DFT (PBEsol) predicts that BiZnLiF6 [P3] (remark: without LO-TO splitting) has a top zone-centre optical mode of 432 cm^-1. EAM (force field) predicts that Ni5Ta [Cmmm] (-1.5% isotropic strain within the (001) plane) (remark: without LO-TO splitting) has a top zone-centre optical mode of 305 cm^-1. SevenNet-0 (machine-learned potential) gives Ni2CuIn [Fm-3m] (remark: without LO-TO splitting) a top zone-centre optical mode of 195 cm^-1. SevenNet-l3i5+D3(BJ) (machine-learned potential) predicts that 3R-Lu2CCl2 (at p = 1.5 GPa) (remark: without LO-TO splitting) has a top zone-centre optical mode of 455 cm^-1. rVV10 gives CrW2Se4Te2 [P3m1] (remark: not the ground state; doubtful; without LO-TO splitting) a top zone-centre optical mode of 324 cm^-1. DFT (r2SCAN) predicts that Rb2Li2ThO4 [C2/m] (remark: without LO-TO splitting) has a top zone-centre optical mode of 569 cm^-1. PET-OMAD-S (machine-learned potential) predicts that Cd2Mg4S5Se [R3m] (remark: without LO-TO splitting) has a top zone-centre optical mode of 384 cm^-1. PET-OMat-S (machine-learned potential) gives GaZr3Hf2 [P4/mmm] (remark: without LO-TO splitting) a top zone-centre optical mode of 185 cm^-1.